Simulation summary

With the Bethe-Salpeter equation (on r²SCAN's bands, from HSE06's gap), we obtain for tetragonal RbCaSb (P4/nmm) (gap: HSE06) an E_opt (lowest bright exciton, band gap from HSE06) of 2.09 eV.
Calculations on KY(CO3)F2 (R3m) (gap: HSE06) with the Bethe-Salpeter equation (on r²SCAN's bands, from HSE06's gap) yield an E_opt (lowest bright exciton, band gap from HSE06) of 6.04 eV.
With the Bethe-Salpeter equation (on r²SCAN's bands, from HSE06's gap), we obtain for orthorhombic Na4TiSe4 (Pnma) (gap: HSE06) an E_opt (lowest bright exciton, band gap from HSE06) of 2.17 eV.
Calculations on orthorhombic CsZnCl3 (Amm2) (gap: HSE06) with the Bethe-Salpeter equation (on r²SCAN's bands, from HSE06's gap) yield an E_opt (lowest bright exciton, band gap from HSE06) of 4.44 eV.